First-principles data

## Fe2P2O7 [P21/c], (010) surface, 14.7 Å film
GGA-PBEsol results
maximum spin magnetic moment on a single atom: 3.478 μ_B

## VPt2SSe5 [Cm], sheet, 2 layers
LDA results
maximum spin magnetic moment on a single atom: 1.147 μ_B

## (100) AgNiO2 surface [C2/m], 15.6 Å thick film
r²SCAN+rVV10 results
maximum spin magnetic moment on a single atom: 0.828 μ_B

## Ba2LaNbO6 [C2/m], Ir replacing Nb, 1 out of 4
r²SCAN results
remark: doubtful: two programs disagree under PBEsol
maximum spin magnetic moment on a single atom: 0.986 μ_B

## MoTlOI4 [C2], 2D form, 3L
optB86b-vdW+U results
remark: not the ground state
maximum spin magnetic moment on a single atom: 1.012 μ_B

## VMo2TaS8 [P3m1]
rVV10 results
maximum spin magnetic moment on a single atom: 0.817 μ_B

## Ti2Ta3NbMn6 [I4mm]
GGA-PBEsol results
remark: doubtful
maximum spin magnetic moment on a single atom: 0.160 μ_B

## Sr4IrO6 [R-3c], Ag replacing Ir, 1 out of 4
r²SCAN results
maximum spin magnetic moment on a single atom: 0.748 μ_B

## BaGeOsO6 [P312], neutral Cu interstitial, 27-atom cell
HSE06 results
remark: doubtful: differences from other cells or methods may come from unequal k-meshes, smearings or other settings
maximum spin magnetic moment on a single atom: 0.975 μ_B

## (100) perovskite NaFeF3 surface, 8.5 Å thick film
r²SCAN results
maximum spin magnetic moment on a single atom: 3.543 μ_B

## Ba3SiO5 [I4/mcm], Mo replacing Si, 1 out of 4
r²SCAN+D3(BJ)-ATM results
remark: doubtful: differences from other cells or methods may come from unequal k-meshes, smearings or other settings
maximum spin magnetic moment on a single atom: 0.963 μ_B

## (110) TiMnIrGe surface [F-43m], 4.2 Å thick film
PBEsol+SOC results
remark: doubtful
maximum spin magnetic moment on a single atom: 2.380 μ_B
largest absolute orbital contribution to an atom's magnetic moment: 0.046 μ_B

## CrBr2 [P42/mnm], (001) surface, 7.5 Å film
HSE06 results
maximum spin magnetic moment on a single atom: 3.857 μ_B

## (010) double perovskite Sc2MnNiO6 surface, 5.3 Å thick film
HSE06 results
remark: not the ground state
maximum spin magnetic moment on a single atom: 2.635 μ_B

## (11-20) BaRhTeO6 surface [P312], 10.5 Å thick film
GGA-PBEsol results
maximum spin magnetic moment on a single atom: 0.000 μ_B

## Sc7NiBr12 [R-3]
GGA-PBEsol results
remark: doubtful: the moment doesn't fit the electron count, so bands are partly filled on this k-mesh
maximum spin magnetic moment on a single atom: 0.388 μ_B

## Ge4HfSnO8 [P2/m], neutral Ge monovacancy (site 2 of 2), 42-atom supercell
r²SCAN results
remark: doubtful: the result may have an error that comes from the set-up or the analysis
maximum spin magnetic moment on a single atom: 0.144 μ_B

## Sc2GaAl5N8 [Cm], neutral Al monovacancy (site 3 of 4), 32-atom supercell
r²SCAN results
maximum spin magnetic moment on a single atom: 0.571 μ_B

## (001) wolframite-type FeWO4 surface, 7.4 Å thick film
HSE06 results
maximum spin magnetic moment on a single atom: 3.550 μ_B

## (001) Cr2AgS4 surface [C2/m], 10.5 Å thick film
HSE06 results
maximum spin magnetic moment on a single atom: 2.780 μ_B

## (010) BaCuCrTe3 surface [P2_1/m], 8.4 Å thick film
r²SCAN+rVV10 results
maximum spin magnetic moment on a single atom: 3.438 μ_B

## NaBa2RuO6, (110) surface slab, ~12 Å thick, outermost O replaced by C
GGA-PBEsol results
maximum spin magnetic moment on a single atom: 1.039 μ_B

## (100) RbK2OsO4 surface [I-4m2], 15.8 Å thick film
GGA-PBEsol results
maximum spin magnetic moment on a single atom: 0.518 μ_B

## MgMn2O4 [Fddd]
PBEsol+SOC results
maximum spin magnetic moment on a single atom: 3.497 μ_B
largest absolute orbital contribution to an atom's magnetic moment: 0.002 μ_B